Simulation summary

Compound & System & Method & Remark & Result \\
\hline
model SiOCH: methylated a-SiO$_2$, 2.8 Si-CH$_3$ nm⁻², 1.4 OH nm⁻² & reaction AlH3(NMe3) → AlH3* + NMe3 (AlH3(NMe3) = trihydrido(trimethylamine)aluminium), surface cell area 1.45 nm² & r2SCAN+rVV10 & one patch of a glass that a learned potential made; the saddle may be that of another motion; the slab may have a lower form & Bader charge of the reacting O atom at the transition state -1.73 e; Bader charge of the reacting Al atom at the transition state 2.34 e; Bader charge of the reacting N atom at the transition state -1.05 e \\
amorphous Al2O3 with 7.2 OH per nm² & reaction O-H* + MoOF4 → O-MoOF3* + HF at a full inhibitor layer of (dimethylamino)trimethylsilane (bound by SiMe3(NMe2) + H* → SiC3H9* + C2H7N; 2.7 per nm²), less one molecule per cell,, 1.11 nm² cell & r2SCAN+rVV10 & one patch of a glass that a learned potential made; the slab has a lower form & Bader charge of the reacting O atom at the transition state -1.28 e; Bader charge of the reacting H atom at the transition state 0.66 e; Bader charge of the reacting Mo atom at the transition state 2.99 e; Bader charge of the reacting F atom at the transition state -0.74 e \\
amorphous HfO2 with 6.7 OH per nm² & reaction HfCl4 → HfCl3* + Cl* at a full inhibitor layer of 2,2,6,6-tetramethyl-3,5-heptanedione (enol) (bound by Hthd + OH* → C11H19O2* + H2O; 1.7 per nm²), less one molecule per cell,, 1.19 nm² cell & r2SCAN+rVV10 & one patch of a glass that a learned potential made & Bader charge of the reacting O atom at the transition state -1.38 e; Bader charge of the reacting Cl atom at the transition state -0.70 e \\